DFT results

Compound & Symmetry & Functional & Minimum nearest-neighbour distance [angstrom] \\
\hline
IrRb$_{4}$O$_{4}$ & #12 & HSE06 & 1.905 \\
Mg2IrZn2 & C2/c & r2SCAN & 2.595 \\
monoclinic europium(II) iodide & - & PBEsol & 3.202 \\
Ba$_{4}$SiCl$_{4}$ & #12 & HSE06 & 3.149 \\
AgPdF$_{4}$ & #14 & r2SCAN & 1.955 \\
Rb3LaCl6 & C2/m & HSE06 & 2.790 \\
Sr3Ir2Ga4 & C2/m & PBEsol & 2.455 \\
Nb5V & C2/m & PBEsol & 2.728 \\